Simulation summary

Crystal & Symmetry & Theory & Energy of mixing from PtPdS4 and PtPdSe4 in the C2/m structure [meV/atom] \\
\hline
PtPdSeS3 & Cm & rev-vdW-DF2 & 6.415 \\